Calculated properties

Within HSE06 on r²SCAN geometries, AlSb (F-43m) with Mg on 3.12% of the Al sites (5.4×10²⁰ cm⁻³) (periodic array of neutral dopants, at the undoped r2SCAN+rVV10 lattice, no spin-orbit coupling) (remark: not checked against measurements) is found to have a Fermi level below the valence band edge of 0.166 eV and a Fermi level below the conduction band edge of 1.865 eV.

Within TASK on r²SCAN geometries, silicon (space group Fd-3m) with a substitutional zinc concentration of 1.5×10²¹ atoms/cm³ (3.12 at.%) (periodic neutral impurities, r2SCAN lattice of the undoped host, spin-orbit coupling neglected) (remark: not checked against measurements) is found to have a Fermi level below the valence band edge (undoped host with as many holes in rigid bands) of 0.673 eV and a density of states at the Fermi level (undoped host with as many holes in rigid bands) of 7.9e+21 per eV per cm³.

Within LAK on r²SCAN geometries, Ge (Fd-3m) with Mg on 0.781% of the Ge sites (3.4×10²⁰ cm⁻³) (periodic array of neutral dopants, at the undoped r2SCAN lattice, no spin-orbit coupling, conduction band edge taken at L) (remark: not checked against measurements) is found to have a Fermi level below the valence band edge (undoped host with as many holes in jellium) of 0.321 eV.

Within TASK on r²SCAN geometries, the F-43m GaP host with beryllium incorporated at 1.56% of the gallium lattice positions (3.9×10²⁰ cm⁻³) (periodic neutral impurities, r2SCAN lattice of the undoped host, spin-orbit coupling neglected) (remark: not checked against measurements) is found to have a Fermi level below the valence band edge (undoped host with as many holes in rigid bands) of 0.145 eV and a density of states at the Fermi level (undoped host with as many holes in rigid bands) of 4e+21 per eV per cm³.

InAs (F-43m) with Hg on 3.12% of the In sites (5.6×10²⁰ cm⁻³) (periodic array of neutral dopants, at the undoped r2SCAN+rVV10 lattice, no spin-orbit coupling) was studied in TASK on r²SCAN geometries (remark: not checked against measurements), where its Fermi level below the valence band edge (undoped host with as many holes in rigid bands) equals 0.188 eV and its density of states at the Fermi level (undoped host with as many holes in rigid bands) equals 4.5e+21 per eV per cm³.

the F-43m GaSb host with beryllium incorporated at 3.12% of the gallium lattice positions (5.5×10²⁰ cm⁻³) (periodically repeated neutral impurity, at the pure host's r2SCAN+rVV10 lattice constants, SOC not included) was studied in TASK on r²SCAN geometries (remark: not checked against measurements), where its Fermi level below the valence band edge (undoped host with as many holes in jellium) equals 0.272 eV.

GaAlAs2 (P-4m2) with Si on 1.56% of the As sites (3.4×10²⁰ cm⁻³) (ordered alloy, periodic array of neutral dopants, at the undoped r2SCAN lattice, no spin-orbit coupling) was studied in r2SCAN meta-GGA (remark: not checked against measurements), where its Fermi level below the valence band edge equals 0.117 eV and its Fermi level below the conduction band edge equals 1.510 eV.

GaAs (F-43m) with Ca on 3.12% of the Ga sites (6.9×10²⁰ cm⁻³) (periodic array of neutral dopants, at the undoped r2SCAN lattice, no spin-orbit coupling) was studied in TASK on r²SCAN geometries (remark: not checked against measurements), where its Fermi level below the valence band edge (undoped host with as many holes in jellium) equals 0.235 eV.

Si3Ge (P-4m2) with Tl on 6.25% of the Ge sites (7.5×10²⁰ cm⁻³) (ordered alloy, periodic array of neutral dopants, at the undoped r2SCAN lattice, no spin-orbit coupling) was studied in TASK on r²SCAN geometries (remark: not checked against measurements), where its Fermi level below the valence band edge (undoped host with as many holes in jellium) equals 0.317 eV.

Within r2SCAN meta-GGA, C-doped GaAlAs₂ (P-4m2, 3.12% of As sites substituted, 6.8×10²⁰ cm⁻³) (non-SOC calculation, ordered alloy host at its undoped r2SCAN lattice constants, periodic neutral impurity array) (remark: not checked against measurements) is found to have a Fermi level below the valence band edge (undoped host with as many holes in jellium) of 0.185 eV.

the F-43m phase of SiGe with Be-for-Ge substitution at 6.25% of the Ge positions (doping level 1.5×10²¹ cm⁻³) (non-SOC calculation, ordered alloy host at its undoped r2SCAN lattice constants, periodic neutral impurity array) was studied in TASK on r²SCAN geometries (remark: not checked against measurements; the Fermi level is uncertain), where its Fermi level below the valence band edge equals 0.772 eV and its Fermi level below the conduction band edge equals 1.716 eV.

the F-43m InP host with manganese incorporated at 3.12% of the indium lattice positions (6.1×10²⁰ cm⁻³) (dopants neutral and periodically arranged, cell fixed at undoped r2SCAN+rVV10, Wyckoff site symmetry -43m, no SOC) was studied in r2SCAN meta-GGA (remark: not checked against measurements), where its Fermi level below the valence band edge equals 0.064 eV and its Fermi level below the conduction band edge equals 1.132 eV.

the F-43m ZnSe host with phosphorus incorporated at 3.12% of the selenium lattice positions (6.9×10²⁰ cm⁻³) (periodic neutral impurities, r2SCAN lattice of the undoped host, spin-orbit coupling neglected) was studied in r2SCAN meta-GGA (remark: not checked against measurements), where its Fermi level below the valence band edge equals 0.122 eV and its Fermi level below the conduction band edge equals 1.928 eV.

Within LAK on r²SCAN geometries, the F-43m InP host with mercury incorporated at 3.12% of the indium lattice positions (6.1×10²⁰ cm⁻³) (periodically repeated neutral impurity, at the pure host's r2SCAN+rVV10 lattice constants, SOC not included) (remark: not checked against measurements) is found to have a Fermi level below the valence band edge of 0.149 eV and a Fermi level below the conduction band edge of 1.649 eV.

Within HSE06 on r²SCAN geometries, the F-43m phase of GaP with Si-for-P substitution at 6.25% of the P positions (doping level 1.5×10²¹ cm⁻³) (periodic neutral impurities, r2SCAN lattice of the undoped host, spin-orbit coupling neglected) (remark: not checked against measurements) is found to have a Fermi level below the valence band edge of 0.288 eV and a Fermi level below the conduction band edge of 2.321 eV.

GaAlAs2 (P-4m2) with Zn on 6.25% of the Al sites (6.8×10²⁰ cm⁻³) (ordered alloy, periodic array of neutral dopants, at the undoped r2SCAN lattice, no spin-orbit coupling) was studied in HSE06 on r²SCAN geometries (remark: not checked against measurements), where its Fermi level below the valence band edge equals 0.193 eV and its Fermi level below the conduction band edge equals 1.937 eV.

Within LAK on r²SCAN+rVV10 geometries, 2H-MoTe2 (P63/mmc) with Ta on 2% of the Mo sites (2.6×10²⁰ cm⁻³) (bulk layered crystal, periodic array of neutral dopants, at the undoped r2SCAN+rVV10 lattice, no spin-orbit coupling) (remark: not checked against measurements) is found to have a Fermi level below the valence band edge (undoped host with as many holes in rigid bands) of 0.081 eV and a density of states at the Fermi level (undoped host with as many holes in rigid bands) of 5.9e+21 per eV per cm³.

the F-43m phase of AlAs with Ge-for-As substitution at 6.25% of the As positions (doping level 1.4×10²¹ cm⁻³) (periodic neutral impurities, r2SCAN lattice of the undoped host, spin-orbit coupling neglected) was studied in HSE06 on r²SCAN geometries (remark: not checked against measurements), where its Fermi level below the valence band edge equals 0.186 eV and its Fermi level below the conduction band edge equals 2.040 eV.